Simulation summary

| Formula | Space group | Case | Theory | Remark | Result |
|---|---|---|---|---|---|
| La3Ga4Cl | I4/mcm | r2SCAN structure | r²SCAN + spin-orbit coupling | - | ballistic conductance per area (across the (001) plane) 0.228 ×10¹⁵ S/m²; ballistic conductance per area (across the (100) plane) 0.194 ×10¹⁵ S/m²; ballistic conductance per area (across the (110) plane) 0.184 ×10¹⁵ S/m²; ballistic conductance per area (across the (101) plane) 0.223 ×10¹⁵ S/m²; ballistic conductance per area (across the (111) plane) 0.211 ×10¹⁵ S/m² |
| cubic HgTl | #221 | relaxed using the r2SCAN functional | DFT-HSE06 | - | ballistic conductance per area (across the (001) plane) 0.817 ×10¹⁵ S/m²; ballistic conductance per area (across the (110) plane) 0.853 ×10¹⁵ S/m²; ballistic conductance per area (across the (111) plane) 0.855 ×10¹⁵ S/m² |
| YRh3Si2 | Imma | r2SCAN structure, axes c < a < b | LAK | - | ballistic conductance per area (across the (001) plane) 0.138 ×10¹⁵ S/m²; ballistic conductance per area (across the (100) plane) 0.281 ×10¹⁵ S/m²; ballistic conductance per area (across the (010) plane) 0.139 ×10¹⁵ S/m²; ballistic conductance per area (across the (110) plane) 0.244 ×10¹⁵ S/m²; ballistic conductance per area (across the (101) plane) 0.209 ×10¹⁵ S/m²; ballistic conductance per area (across the (011) plane) 0.142 ×10¹⁵ S/m² |
| Ni2VAl | Fm-3m | r2SCAN structure | DFT-HSE06 | the lattice has imaginary phonons at 295 K in one or more functionals | ballistic conductance per area (across the (001) plane) 0.604 ×10¹⁵ S/m²; ballistic conductance per area (across the (110) plane) 0.643 ×10¹⁵ S/m²; ballistic conductance per area (across the (111) plane) 0.673 ×10¹⁵ S/m² |
| hexagonal ZrCuGa | #194 | - | DFT-PBEsol | not checked against measurements; the lattice has imaginary phonons at 295 K in one or more functionals | ballistic conductance per area (across the (0001) plane) 0.820 ×10¹⁵ S/m²; ballistic conductance per area (across the (10-10) plane) 0.633 ×10¹⁵ S/m²; ballistic conductance per area (across the (11-20) plane) 0.645 ×10¹⁵ S/m²; ballistic conductance per area (across the (10-11) plane) 0.736 ×10¹⁵ S/m²; ballistic conductance per area (mean over all planes) 0.740 ×10¹⁵ S/m² |
| cubic ScNi | #221 | - | DFT-PBEsol | not checked against measurements | ballistic conductance per area (across the (001) plane) 0.942 ×10¹⁵ S/m²; ballistic conductance per area (across the (110) plane) 1.06 ×10¹⁵ S/m²; ballistic conductance per area (across the (111) plane) 1.11 ×10¹⁵ S/m²; ballistic conductance per area (mean over all planes) 1.05 ×10¹⁵ S/m² |
| Heusler LiAg2In | Fm-3m | r2SCAN structure | LAK | - | ballistic conductance per area (across the (001) plane) 0.803 ×10¹⁵ S/m²; ballistic conductance per area (across the (110) plane) 0.775 ×10¹⁵ S/m²; ballistic conductance per area (across the (111) plane) 0.803 ×10¹⁵ S/m² |
| rhombohedral Sr3Au2 | #148 | relaxed using the r2SCAN functional | DFT-HSE06 | - | ballistic conductance per area (across the (0001) plane) 0.261 ×10¹⁵ S/m²; ballistic conductance per area (across the (10-10) plane) 0.198 ×10¹⁵ S/m²; ballistic conductance per area (across the (11-20) plane) 0.200 ×10¹⁵ S/m²; ballistic conductance per area (across the (10-11) plane) 0.210 ×10¹⁵ S/m² |
| AlB2-type yttrium disilicide | - | relaxed using the r2SCAN functional | DFT-HSE06 | the lattice has imaginary phonons at 295 K in one or more functionals | ballistic conductance per area (across the (0001) plane) 0.678 ×10¹⁵ S/m²; ballistic conductance per area (across the (10-10) plane) 1.03 ×10¹⁵ S/m²; ballistic conductance per area (across the (11-20) plane) 1.05 ×10¹⁵ S/m²; ballistic conductance per area (across the (10-11) plane) 0.908 ×10¹⁵ S/m² |
| rhombohedral Li5Sn2 | #166 | relaxed using the r2SCAN functional | r²SCAN + spin-orbit coupling | - | ballistic conductance per area (across the (0001) plane) 0.286 ×10¹⁵ S/m²; ballistic conductance per area (across the (10-10) plane) 0.311 ×10¹⁵ S/m²; ballistic conductance per area (across the (11-20) plane) 0.305 ×10¹⁵ S/m²; ballistic conductance per area (across the (10-11) plane) 0.313 ×10¹⁵ S/m² |
| orthorhombic Pd3Bi | #51 | structure relaxed with r2SCAN, axes chosen so that a > b > c | DFT-r2SCAN | - | ballistic conductance per area (across the (001) plane) 0.466 ×10¹⁵ S/m²; ballistic conductance per area (across the (100) plane) 0.357 ×10¹⁵ S/m²; ballistic conductance per area (across the (010) plane) 0.332 ×10¹⁵ S/m²; ballistic conductance per area (across the (110) plane) 0.342 ×10¹⁵ S/m²; ballistic conductance per area (across the (101) plane) 0.458 ×10¹⁵ S/m²; ballistic conductance per area (across the (011) plane) 0.407 ×10¹⁵ S/m² |
| alpha-LuAlB4 | - | geometry optimized at the r²SCAN level, axis convention c < a < b | LAK | - | ballistic conductance per area (across the (111) plane) 0.412 ×10¹⁵ S/m² |
| cubic La3Ga | #221 | relaxed using the r2SCAN functional | DFT-r2SCAN | the lattice has imaginary phonons at 295 K in one or more functionals | ballistic conductance per area (across the (001) plane) 0.661 ×10¹⁵ S/m²; ballistic conductance per area (across the (110) plane) 0.679 ×10¹⁵ S/m²; ballistic conductance per area (across the (111) plane) 0.687 ×10¹⁵ S/m² |
| pyrite-type SiP2 | Pa-3 | r2SCAN structure | DFT-PBEsol | - | ballistic conductance per area (across the (001) plane) 0.243 ×10¹⁵ S/m²; ballistic conductance per area (across the (110) plane) 0.257 ×10¹⁵ S/m²; ballistic conductance per area (across the (111) plane) 0.261 ×10¹⁵ S/m² |
| orthorhombic Pd2B | #58 | geometry optimized at the r²SCAN level, axis convention c < a < b | LAK | - | ballistic conductance per area (across the (001) plane) 0.420 ×10¹⁵ S/m²; ballistic conductance per area (across the (100) plane) 0.579 ×10¹⁵ S/m²; ballistic conductance per area (across the (010) plane) 0.853 ×10¹⁵ S/m²; ballistic conductance per area (across the (110) plane) 0.689 ×10¹⁵ S/m²; ballistic conductance per area (across the (101) plane) 0.508 ×10¹⁵ S/m²; ballistic conductance per area (across the (011) plane) 0.538 ×10¹⁵ S/m² |
| MgCu2-type BaPd2 | - | relaxed using the r2SCAN functional | LAK | - | ballistic conductance per area (across the (001) plane) 0.125 ×10¹⁵ S/m²; ballistic conductance per area (across the (110) plane) 0.127 ×10¹⁵ S/m²; ballistic conductance per area (across the (111) plane) 0.131 ×10¹⁵ S/m² |